First-principles data

We ran r²SCAN+rVV10 on a top Zr atom (originally bonded to 6 O) carrying 1 OCH3 (the surface has 1 H on its O atoms) on clean monoclinic ZrO2(-111) surface (1.33 nm^2 surface supercell) and found that its Bader atomic charge of Zr is 2.69 e, its total Bader charge on the ligands is -0.70 e, its outward displacement of the Zr atom is -0.01 angstrom, its bond length from the Zr atom to its nearest bonded surface atom is 2.04 angstrom and its number of unbroken bonds between the Zr atom and the surface is 6.
When the Y adatom on Al/Y-terminated C15 Al2Y(110) (bulk-terminated, minimum-surface-energy termination) is calculated with PBEsol (remark: not checked against measurements; its lowest form is Y on Al's site plus Al adatom; this ideal face wouldn't be stable in equilibrium), the effective formation energy for the stoichiometric composition of the bulk at 300 °C, relative to that bulk is 0.49 eV.
We ran harmonic transition-state theory on RPBE//rev-vdW-DF2 on the reaction Ru(EtCp)(dmpd)* → Ru(CH3C(CH)CHC(CH2)CH3)(EtCp)* + H* on Ru(0001) (dmpd: 2,4-dimethylpentadienyl) and found that its log10 of the reverse rate constant in s⁻¹ at 300 °C, per site at unit coverages is -12.8 and its log10 of the reactive sticking coefficient at 300 °C is -17.5.
We ran r²SCAN-D4//ωB97X-D3(BJ) on gaseous HfCp2 (name: bis(cyclopentadienyl)hafnium) (remark: not checked against measurements; more diffuse functions might bind the anion more) and found that its first VDE of the corresponding monoanion is 0.32 eV.
When an In atom (bonded to 5 O; 2.73 Å from the defect) at interstitial H (charge -1; as a hydroxyl; nearest metals Ga at 2.4 Å, In at 2.6 Å, In at 2.7 Å, In at 2.8 Å and In at 3.2 Å) in In-Ga-Zn oxide (amorphous, 4:1:1 metal atomic ratio) is calculated with LAK on r²SCAN geometries (remark: such values missed their lab check, which had only other elements; a learned potential made the glass; metals trap two of the electrons, and in HSE06 such forms are almost never as stable as charge +1; includes a lasting rearrangement of the glass), the ¹¹⁵In NMR quadrupolar coupling parameter C_Q is 263 MHz.
When a theta-Al2O3 (100) slab model (space group C2/m, 6 cation layers, no substrate) (Miller indices referred to a 11.8 × 2.9 × 5.6 Å cell, 2×1 surface cell, 5 H2O adsorbed per 33 Å² cell on each surface) is calculated with r²SCAN+rVV10 (remark: not checked against measurements), the surface stress component parallel to the 5.81 Å lattice vector (positive = tensile) is 1.31 N/m, the surface stress perpendicular to the 5.81 Å cell edge (tensile positive) is 3.42 N/m and the surface shear stress magnitude along the 5.81 Å cell vector is 0.00 N/m.
When IrSi growth on Si-terminated IrSi(011) (unit cell with b < a < c) by thermal ALD with sequential pulses of (η5-C5H5)Ir(C2H4)2 and SiH3Cl (doses: 10 Pa for 2 s then 100 Pa for 10 s, with 5 s purges) is calculated with a mean-field microkinetic model on optB88-vdW//rev-vdW-DF2 (worse than guessing on published processes) (remark: this model missed its lab check; growth from the precursor alone may be false; the model has no sink for the precursor's carbon, so any that stays limits growth; some by-products' volatility is assumed; no growth of IrSi, with solid SiC favoured; that may be false, as this functional puts deposition too far uphill), the net growth per cycle of iridium at a deposition temperature of 100 °C is 0.00 atoms/nm² and the net growth per cycle of silicon at a deposition temperature of 100 °C is 0.00 atoms/nm².
When the initial uptake of HfCl4 with no inhibitor on bare Cu(111) versus amorphous Al2O3 with 7.2 F per nm² (precursor partial pressure 10 Pa) is calculated with transition-state theory on r²SCAN+rVV10 (no better than guessing on published processes) (remark: this method missed its lab check on sticking probabilities; first steps on ideal surfaces, not a film's selectivity; one patch of a glass that a learned potential made; the limits are for a further step that takes 1 s or no time; the slab has a lower form; this approach missed its lab check on selectivity), the lower limit of log10 of the uptake rate on Cu(111) over that on fluorinated Al2O3 (150 °C) is -3.0, the lower limit of log10 of the uptake rate on Cu(111) over that on fluorinated Al2O3 (250 °C) is -4.8, the lower limit of log10 of the uptake rate on Cu(111) over that on fluorinated Al2O3 (350 °C) is -7.2, the upper limit of log10 of the uptake rate on Cu(111) over that on fluorinated Al2O3 (150 °C) is 0.0, the upper limit of log10 of the uptake rate on Cu(111) over that on fluorinated Al2O3 (250 °C) is 0.7 and the upper limit of log10 of the uptake rate on Cu(111) over that on fluorinated Al2O3 (350 °C) is 3.4.
When the reaction MoO2Cl2 → MoO2Cl2* (in which the surface's O-Si bond parts) at a full inhibitor layer of aniline (bound by aniline → C6H6N* + H*; 1.4 per nm²), less one molecule per cell, on dehydrated amorphous SiO2 with 1.4 free OH groups per nm² and strained, exposed Si atoms (simulation cell cross-section 1.45 nm²) is calculated with r²SCAN+rVV10 (remark: not checked against measurements; an unconfirmed saddle; one patch of a glass that a learned potential made; the slab has a lower form), the transition-state energy relative to the separated reactants is -0.49 eV and the E_a from the adsorbed state is 0.36 eV.
When elemental silicon (Fd-3m, #227) (biaxial tension, ε_xx = ε_yy, σ_zz = 0, z ⊥ (100)) is calculated with r2SCAN, the lowest phonon frequency at 16% biaxial strain (small-supercell wavevectors, translational modes excluded, negative if imaginary) is 3.69 THz.
When the gas-phase ion-pair formation e⁻ + Nb(OMe) → Nb⁺ + OCH3⁻ + e⁻ is calculated with ωB97M-V//ωB97X-D3(BJ) (remark: not checked against measurements; an atom's spin-orbit lowering may be too small), the E_th (thermochemical, 0 K) is 9.26 eV.
We ran ωB97M-V/C-PCM//B3LYP-D4 on the aqueous cleavage of the Si-H bond of Si(OH)-H on an edge of a ten-atom cage cut from silicon and capped with H, as on a (100) face (a cluster model of silicon) by water (in neat water with 3 additional explicit waters, associative route) (remark: this method missed its lab check) and found that its maximum Gibbs energy rise from the reactants or any minimum to a later transition state at 25 °C is 121.3 kJ/mol and its log10 of the Eyring rate constant per bond (s⁻¹) in pure water at 25 °C is -8.5.
We ran LAK on r²SCAN geometries on an O atom (neighbours Ga at 1.86 Å (which has 3 O), Zn at 2.12 Å (5 O), In at 2.20 Å (5 O), In at 2.20 Å (6 O); 2.69 Å from the defect) at an O vacancy (charge +1; the missing O was bonded to 2 Ga and 1 Zn; nearest metals Ga at 1.6 Å, Ga at 1.9 Å, Zn at 2.1 Å, Zn at 3.0 Å and In at 3.2 Å) in In-Ga-Zn oxide (amorphous, 2:1:2 metal atomic ratio) (remark: not checked against measurements; a learned potential made the glass; this form is never the stable one in HSE06) and found that its A_iso(¹⁷O) is -43.5 MHz, its principal ¹⁷O HFCC (smallest in magnitude) is -34.7 MHz, its principal value of A(¹⁷O) with the second-largest magnitude is -35.0 MHz and its principal ¹⁷O hyperfine coupling constant of largest magnitude is -60.9 MHz.
We ran r²SCAN-D4//ωB97X-D3(BJ) on the gas-phase WBr5 + CH3 abstraction product complex before separation into WBr4 and CH3Br (in the S = 1 spin state) (remark: not checked against measurements; strong spin-orbit coupling is left out) and found that its ΔH(298 K) relative to separated reactants is -116.8 kJ/mol.
When the reaction N-H* + SiMe2Cl2 → N-SiMe2Cl* + HCl (SiMe2Cl2 = dichlorodimethylsilane) on amorphous Si3N4 film surface with NH2 and NH site densities of 4.3 and 4.3 nm⁻², respectively (1.16 nm² supercell, gas pressure 10 Pa) is calculated with transition-state theory on HSE06-D3(BJ)//r²SCAN+rVV10 (remark: r2SCAN+rVV10 missed its lab check on sticking probabilities; its edge-sharing tetrahedra may be unusually reactive; one patch of a glass that a learned potential made; other bonds change too; the adsorbed by-product has given its proton to another atom; the slab has a lower form), the log10(k_rev/s⁻¹) at 250 °C is -1.3.
When EtI adsorbed on bare α-MoO3(010) (associative (non-dissociative) adsorption at 0.77 nm⁻²) is calculated with rev-vdW-DF2//r²SCAN+rVV10 (remark: not checked against measurements), the adsorption energy E_ads (negative = exothermic) is -0.30 eV.
We ran rev-vdW-DF2 on atomic C adlayer on Al-terminated θ-CuAl2(001) (cell cross-section 1.46 nm^2) (remark: not checked against measurements; lies above a mixture of thinner and denser layers in rev-vdW-DF2) and found that its mean formation energy per adsorbate at 2.7 per nm², against CH4(g) and H2(g) is 2.04 eV.
When the gas-phase dissociative electron attachment e⁻ + Co(EtCp)2 → Co(EtCp) + EtCp⁻ is calculated with B2GP-PLYP-D3(BJ)//ωB97X-D3(BJ) (remark: not checked against measurements), the E_th (thermochemical, 0 K) is 2.10 eV.
We ran r²SCAN+rVV10 on the reaction O-H* + Hf(NMe2)4 → O-Hf(NMe2)3* + HNMe2 (Hf(NMe2)4 = tetrakis(dimethylamido)hafnium) at a full inhibitor layer of butanal (bound by butanal + H* → C4H9O*; 3.0 per nm²) on hydroxylated m-ZrO2(-111) with 4.5 bridging OH/nm² (simulation cell cross-section 1.33 nm²) (remark: not checked against measurements; an unconfirmed saddle) and found that its transition-state energy relative to the separated reactants is 0.27 eV, its E_a from the adsorbed state is 1.06 eV and its ΔE_TS, inhibited minus uninhibited surface, each at its best site is 2.74 eV.
We ran LAK on r²SCAN geometries on a Ga atom (neighbours O at 1.83, 1.84 and 1.84 Å; H at 1.65 Å; nearest metal Zn at 2.88 Å; 1.65 Å from the defect) at an O vacancy holding one H (charge -1; as H on metal; the missing O was bonded to 1 Ga and 2 Zn; nearest metals Ga at 1.9 Å, Zn at 2.0 Å, Zn at 2.5 Å, Zn at 3.5 Å and Zn at 3.6 Å) in In-Ga-Zn oxide (amorphous, 1:1:4 metal atomic ratio) (remark: such values missed their lab check; a learned potential made the glass; metals trap two of the electrons, and in HSE06 such forms are almost never as stable as charge +1; includes a lasting rearrangement of the glass) and found that its C_Q (e²qQ/h) of ⁷¹Ga is 12.7 MHz and its electric field gradient asymmetry parameter is 0.81.
We ran RPBE ΔSCF on r²SCAN+rVV10 geometries on a Cl atom (bonded to Hf, and to Al of the surface; one of 2 alike) of intact adsorbed HfCl4 on bare Al(111) (coverage 0.91 per nm²) (remark: not checked against measurements) and found that its Cl 2p3/2 XPS chemical shift referenced to Cl bonded to Hf in the free HfCl4 molecule after addition of the adsorbate-free surface's work function is -3.04 eV.
When the gas-phase reaction Si(SiMe3)F3 → SiF3 + SiMe3 is calculated with a collision-limit estimate on ωB97M-V//PBE0-D3(BJ) (remark: not checked against measurements), the log10 of the upper limit to the high-pressure-limit rate constant (s⁻¹) at 200 °C is -21.7, the log10 of the upper limit to the high-pressure-limit rate constant (s⁻¹) at 300 °C is -14.6 and the log10 of the upper limit to the high-pressure-limit rate constant (s⁻¹) at 400 °C is -9.6.
We ran HSE06 (relaxed in HSE06) + transition-state theory with r²SCAN prefactors on interstitial hydrogen in amorphous indium gallium zinc oxide (In:Ga:Zn = 2:2:1) (sample mean) (remark: a learned potential made the glass; the activation energy is too high, to judge by measurements) and found that its log10 defect diffusivity (cm²/s), 100 °C, E_F at conduction band minimum, trapping at q = -1 is -18.4, its log10 defect diffusivity (cm²/s), 200 °C, E_F at conduction band minimum, trapping at q = -1 is -14.8, its log10 defect diffusivity (cm²/s), 300 °C, E_F at conduction band minimum, trapping at q = -1 is -12.4 and its log10 defect diffusivity (cm²/s), 400 °C, E_F at conduction band minimum, trapping at q = -1 is -10.8.
When Mg1 Ni2 Sn1 (Fm-3m, #225) (r²SCAN geometry) is calculated with LAK, the ρλ at constant λ is 8.24 ×10⁻¹⁶ Ω m².
When dissociative electron ionisation of isolated TaF2(NH2) (products: TaF2, NH2⁺, 2 e⁻) is calculated with B2GP-PLYP-D3(BJ)//ωB97X-D3(BJ) (remark: not checked against measurements; a ground state's spin is unsure), the E_th (thermochemical, 0 K) is 15.65 eV.
We ran r²SCAN-D4//PBE0-D3(BJ) on the gas-phase reaction Al(CH3CH(CH2)CH3)2F → AlH(CH3CH(CH2)CH3)F + CH3C(CH2)CH3 (remark: the same calculation in ωB97M-V missed its lab check) and found that its reaction enthalpy at 298 K is 108.5 kJ/mol.
When interstitial H in wurtzite GaN (P63mc) (charge -1, no free-carrier scattering, 1e20 defects/cm³) is calculated with HSE06 (partly with r²SCAN force constants) + T-matrix and Boltzmann transport (remark: the same calculation in r2SCAN missed its lab check on dopants that give free carriers; the defect's scattering is probably a little low), the average phonon-defect relaxation rate 1/τ at 1 THz, force-constant change only is 0.060 ns⁻¹, the average phonon-defect relaxation rate 1/τ at 1.5 THz, force-constant change only is 0.31 ns⁻¹, the average phonon-defect relaxation rate 1/τ at 2 THz, force-constant change only is 0.99 ns⁻¹, the average phonon-defect relaxation rate 1/τ at 3 THz, force-constant change only is 7.3 ns⁻¹, the average phonon-defect relaxation rate 1/τ at 4 THz, force-constant change only is 58 ns⁻¹ and the average phonon-defect relaxation rate 1/τ at 6 THz, force-constant change only is 32 ns⁻¹.
We ran scalar-relativistic r²SCAN on the arsenic–osmium neutral-atom pair in isolation (different orbitals for different spins, lowest state found) and found that its twice the total spin projection (2S_z) at 0.8 Å is 1, its twice the total spin projection (2S_z) at 0.9 Å is 1, its twice the total spin projection (2S_z) at 1 Å is 1, its twice the total spin projection (2S_z) at 1.1 Å is 1, its twice the total spin projection (2S_z) at 1.2 Å is 1 and its twice the total spin projection (2S_z) at 1.3 Å is 1.
When naldrettite (Pd2Sb) (relaxed using the r2SCAN functional, a the shortest axis and b the longest) is calculated with r2SCAN, the G/A (ballistic) across (111) is 0.279 ×10¹⁵ S/m².
When Y dopant on the Zr site at the 180° (100) domain wall in orthorhombic Pca2_1 ZrO2 (with the tetragonal pattern reversed and the polar layers in register, charge -1, defect at (0, 0, 0) of the non-polar parent's cell, one defect per 51 Å² of wall, wall moving with oxygen crossing the cation plane) is calculated with r²SCAN+rVV10 (remark: not checked against measurements), the energy barrier for moving the defect-free domain wall over the same wall area is 0.077 eV.
We ran transition-state theory on r²SCAN+rVV10 on the reaction Si-Si + H2 → Si-H + H-Si of one molecule with one Si-Si bond in hydrogenated amorphous silicon carbide (SiC:H) with 42% H (modelled as Si40C44H60) (at one 2.49 Å bond picked for a low product, with the attacked Si bonded to 3 C and 1 Si, and the leaving Si to 1 H, 2 C and 1 Si at angles of 96°, 107° and 119° to the bond) (remark: not checked against measurements; the glass is a bond-switching model; other bonds change too; may be several orders of magnitude too high; no tunnelling or back reaction) and found that its log10 of the reaction rate constant k in s⁻¹ at 25 °C, starting from the molecular precursor state beside the bond is 0.2 and its log10 of the reaction rate per bond in s⁻¹ at 25 °C, in equilibrium with the gas at 1 bar is -27.4.
We ran rev-vdW-DF2 on CHCHCHCHCHO on Co(0001) (remark: this method missed its lab check) and found that its ΔE_f (vs. CH4(g), H2O(g), H2(g)) is 4.81 eV.